r2SCAN run on tetragonal Nb2Cu [P4/nmm] finished: hyperbolic bandwidth = 0.00 eV, mean interband ε″ (800–2500 nm) = 41